DFT results

SbB3O6 in C2 was studied in a fit to the RPA's screening (on r2SCAN's bands), where its inverse range of the screening equals 1.41 Å⁻¹. CaBiMg28Cr2O32 in Cm was studied in HSE (remark: the magnetic order is undecided), where its net moment equals 0.02 μB per atom. Within r²SCAN, YZrPd6(113) surface in P4/mmm is found to have a work function of 4.15 eV. β-MgMoO4 was studied in NEVPT2, where its energy of Ni²⁺'s ³T2 band equals 0.964 eV, its energy of Ni²⁺'s ³T1(F) band equals 1.64 eV and its energy of Ni²⁺'s ³T1(P) band equals 3.27 eV.